HISS + transition-state theory with a kT/h prefactor run on regular Si-Si bond near the SiO2/relaxed Si0.25Ge0.75(001) interface, 0.7 Å into the Si0.25Ge0.75 from interface 2, total charge 0, reaction: Si-Si + H2O → Si-OH + H-Si (remark: one path at one site in one model; the bonds that change differ from those named; not checked against measurements) finished: log10 k_−1 (k_−1 in s⁻¹, reverse step, ZPE-corrected) at 125 °C = -8.3, log10 k_−1 (k_−1 in s⁻¹, reverse step, ZPE-corrected) at 400 °C = 0.6
r²SCAN + transition-state theory with a kT/h prefactor run on ordinary Si-O bond near the interface of SiO2 with 4H-SiC(11-20), 0.2 Å into the 4H-SiC from interface 1, total charge 0, reaction: Si-O + H2O → Si-OH + H-O (remark: one path at one site in one model; may include a change elsewhere in the stack; the products have a lower arrangement; not checked against measurements) finished: log10 k_−1 (k_−1 in s⁻¹, reverse step, ZPE-corrected) at 125 °C = -5.3, log10 k_−1 (k_−1 in s⁻¹, reverse step, ZPE-corrected) at 400 °C = 2.4